{"compound": "amorphous InGaZnO4 (cooled at 3 K/ps)", "system": "O atom (bonded to 2 In, 1 Ga and 1 Zn; to 1 In, 1 Ga and 1 Zn without the defect; 3.50 Å from the defect) at interstitial H (charge -1; as a hydroxyl; nearest metals Zn at 2.5 Å, Zn at 2.6 Å, Ga at 2.7 Å, Zn at 2.8 Å and Ga at 3.2 Å)", "method": "r2SCAN", "remark": "such values missed their lab check; a learned potential made the glass; metals trap two of the electrons, and in HSE06 such forms are almost never as stable as charge +1; includes a lasting rearrangement of the glass", "¹⁷O quadrupolar coupling constant C_Q [MHz]": 1.32, "quadrupolar asymmetry": 0.47}